{"formula": "PtAl2 (platinum dialuminide)", "sg": "No. 225", "case": "Ar bound to the Al vacancy, Ar adjacent to 4 Pt and 6 Al", "xc": "r2SCAN+rVV10 on rescaled r2SCAN geometries", "remark": "not checked against measurements; the lowest interstitial has a host atom off its site, which may take a high barrier to reach; in the undisturbed crystal it would dissolve less, bind to vacancies much more strongly and perhaps move faster", "binding energy of interstitial Ar to the vacancy (positive if they attract, without zero-point energy) [eV]": 1.21, "binding energy of interstitial Ar to the vacancy (positive if they attract, with zero-point energy from r2SCAN) [eV]": 1.20}
{"formula": "AlCTi2", "sg": "No. 194", "case": "Ar bound to the Al vacancy, Ar adjacent to 6 Ti and 6 Al", "xc": "r2SCAN+rVV10 on rescaled r2SCAN geometries", "remark": "not checked against measurements", "binding energy of interstitial Ar to the vacancy (positive if they attract, without zero-point energy) [eV]": 3.76, "binding energy of interstitial Ar to the vacancy (positive if they attract, with zero-point energy from r2SCAN) [eV]": 3.77}